NbWB (Cmcm)
functional: GGA-PBEsol
Debye temperature derived from elastic moduli: 538.1 K

Rb2CaZn2S4 (C2/m)
functional: SevenNet-0 (machine-learned potential)
Debye temperature derived from elastic moduli: 230.1 K

TaNi2Zn (P4/mmm)
functional: r²SCAN
Debye temperature derived from elastic moduli: 365.0 K

Nb₄Co₃Ni₃Al₂ (Pm)
functional: r²SCAN
Debye temperature derived from elastic moduli: 489.5 K

RuCo₂Pt₂Al₅ (Amm2)
functional: PET-OMat-S (machine-learned potential)
Debye temperature derived from elastic moduli: 406.3 K

RuPd₃Ni₂ (P2/m)
functional: GGA-PBEsol
remark: doubtful: it relaxed to a cell whose proportions differ from the given one's by over 8%
Debye temperature derived from elastic moduli: 403.2 K

Sr₄Pb₄S₄Te₃Se (R3m)
functional: MACE-MPA-0 (machine-learned potential)
Debye temperature derived from elastic moduli: 202.5 K

Pd7Au2 (C2/m)
functional: PET-OMAD-S (machine-learned potential)
Debye temperature derived from elastic moduli: 227.6 K

Cs₄RuO₄ (C2/m)
functional: GGA-PBEsol
Debye temperature derived from elastic moduli: 171.9 K

Al3BP4 (Cm)
functional: PET-MAD-S 1.6 (machine-learned potential)
Debye temperature derived from elastic moduli: 628.7 K

Ag₃Zn₂F₈ (C2/m)
functional: GGA-PBEsol
Debye temperature derived from elastic moduli: 172.1 K

Zr₄C₃O (Cmmm)
functional: BEEF-vdW
Debye temperature derived from elastic moduli: 669.5 K

Zr₄Nb₂Fe₃Zn₃ (C2/m)
functional: SevenNet-0 (machine-learned potential)
Debye temperature derived from elastic moduli: 246.2 K

SrBi2HfSO5 (P1)
functional: MACE-MPA-0 (machine-learned potential)
Debye temperature derived from elastic moduli: 215.1 K

AuInSTe (Cm)
functional: GGA-PBEsol
Debye temperature derived from elastic moduli: 119.1 K

Li₂PdZnO₄ (P2/m)
functional: MACE-MPA-0 (machine-learned potential)
Debye temperature derived from elastic moduli: 415.9 K

CdZn₄S₃Se₂ (I-4m2)
functional: GGA-PBEsol
Debye temperature derived from elastic moduli: 286.1 K

K₂MgGeS₄ (C2)
functional: GGA-PBEsol
Debye temperature derived from elastic moduli: 235.2 K

PtSbAs (P2₁/c)
functional: GGA-PBEsol
Debye temperature derived from elastic moduli: 291.7 K

Li₅Y₃ (Amm2)
functional: PET-OMat-S (machine-learned potential)
Debye temperature derived from elastic moduli: 241.7 K

Mn₂Au₁₀AlIn (I4/mmm)
functional: MACE-MPA-0 (machine-learned potential)
Debye temperature derived from elastic moduli: 126.9 K

VPd2NiGe2 (P21/m)
functional: GGA-PBEsol
Debye temperature derived from elastic moduli: 323.8 K

Y₄AlSe₂ (Cmcm)
functional: GGA-PBEsol
Debye temperature derived from elastic moduli: 275.4 K

TiP₄ (Cmmm)
functional: HSE06
Debye temperature derived from elastic moduli: 591.5 K

Ca₂Pd₂Au₃ (C2/m)
functional: GGA-PBEsol
Debye temperature derived from elastic moduli: 210.4 K

AuInSn (C2/m)
functional: GGA-PBEsol
Debye temperature derived from elastic moduli: 129.4 K

Ru3CuAl6 (Amm2)
functional: GGA-PBEsol
Debye temperature derived from elastic moduli: 502.3 K

TiNi₂CuAl₂ (Amm2)
functional: GGA-PBEsol
Debye temperature derived from elastic moduli: 444.5 K

Ra2PdO3 (Immm)
functional: GGA-PBEsol
Debye temperature derived from elastic moduli: 266.6 K

Ta₂CoSi₂ (Immm)
functional: HSE06
Debye temperature derived from elastic moduli: 499.6 K

CaCdC4N4S4 (C2)
functional: GGA-PBEsol
Debye temperature derived from elastic moduli: 197.5 K

Ru₂AgCu₃ (Amm2)
functional: r²SCAN
Debye temperature derived from elastic moduli: 282.3 K